Simulation summary

- OH-terminated amorphous SiO2 (4.1 OH nm⁻²), reaction AlMe3 → AlC2H6* + CH3* (AlMe3 = trimethylaluminium), 1.45 nm² supercell: rev-vdW-DF2//r²SCAN+rVV10 (remark: r2SCAN+rVV10 missed its lab check on barriers; one patch of a glass that a learned potential made; the slab has a lower form) Ea from the adsorbed state 2.69 eV, transition-state level, with the zero of energy at the separated reactants 1.74 eV
- Si(111) with one H on each top Si atom, etch step (*Si)2SiF2 + HCl(g) → (*Si)SiClF2 + *SiH (HCl breaking the Si-Si back bond; once the site has reacted with 1 HF), 1.15 nm² surface cell: r²SCAN+rVV10 (remark: this method missed its lab check on barriers) intrinsic activation energy (relative to the adsorbed reactant) 1.39 eV, relative energy of the transition state, with the separated reactants as zero 1.18 eV, reverse barrier 1.86 eV